Calculated properties

## tetragonal ZrO₂ (P42/nmc) with cation sites 12.5% occupied by Ta and 3.12% vacant as charge compensation, cell and ions relaxed to zero stress, single Zr₂₇Ta₄O₆₄ SQS cell
DFT (PBEsol) results
remark: not checked against measurements; the tetragonal cell is distorted, and is tetragonal only on average; the atoms moved further after the cell was relaxed, which leaves some stress
mean optical dielectric constant: 5.60

## IGZO (#10), complex formed by a Ga vacancy defect and a Si dopant on a Ga site, Ga and Zn ordered in rows, charge -2, C1 symmetry, local vibrational mode: the highest of 4, mainly a stretch of O-Si
DFT (r2SCAN) results
remark: its lab check passed, but had no case like this
²⁸Si→³⁰Si isotope shift of the harmonic frequency for the defect's Si atom: -13.4 cm-1
harmonic wavenumber shift Δν for ¹⁸O-for-¹⁶O substitution at one oxygen atom 1.61 Å from the defect's silicon: -27.1 cm-1